We ran PBEsol + Boltzmann transport with a constant relaxation time on fluorite-type PtAl2 [Fm-3m] (r2SCAN structure) (remark: the same calculation in r2SCAN missed its lab check on Hall coefficients for a constant mean free path) and found that its ordinary low-field Hall coefficient R_H at 295 K (negative for electrons) is 1.05 ×10⁻¹⁰ m³/C.

When rhombohedral nickel telluride (NiTe) [R-3m] (crystal structure from r2SCAN) is calculated with PBEsol + Boltzmann transport with a constant mean free path (remark: the same calculation in r2SCAN missed its lab check; without dispersion, so weakly bound layers or chains may lie too far apart), the ordinary R_H at 295 K (H ∥ a, low-field limit, negative if electron-like) is 1.34 ×10⁻¹⁰ m³/C, the weak-field ordinary Hall constant at 295 K for a c-axis field (positive if hole-like) is 2.34 ×10⁻¹⁰ m³/C and the ordinary Hall effect (OHE) coefficient averaged over orientations at 295 K (weak field, negative for electrons) is 1.67 ×10⁻¹⁰ m³/C.